Simulation summary

Q: What does r2SCAN+rVV10 give for Na2Y2ZrSe6 (space group C2/m, monoclinic)?
A: The density of states effective mass for electrons is 1.5 m_0, the conduction band effective density of states N_c at 300 K is 4.8e+19 per cm³, the splitting between the lowest and second-lowest conduction bands is 0.23 eV, the valence-band hole effective mass is 0.65 m_0, the density of states effective mass of holes is 1.2 m_0 and the valence-band effective DOS at 300 K is 3.5e+19 per cm³.

Q: What does DFT (r2SCAN) give for BaV2SiO8 (space group P-3)?
A: The density of states effective mass for electrons is 8.6 m_0, the conduction band effective density of states N_c at 300 K is 6.3e+20 per cm³, the splitting between the lowest and second-lowest conduction bands is 0.00 eV, the valence-band hole effective mass is 3.4 m_0, the density of states effective mass of holes is 6.8 m_0 and the valence-band effective DOS at 300 K is 4.4e+20 per cm³.